Computed values

optB88-vdW predicts that Ta3W5N8 (C2/m) (remark: doubtful: it includes the strain energy of another functional's geometry) has an E_mix (ref. WN and TaN, both P63mc) of -18.91 meV atom⁻¹.